Calculated properties

## CsRbCu2O4 (Amm2), (010) surface, 12.7 Å film
rSCAN results
E_vac − E_VBM: 3.91 eV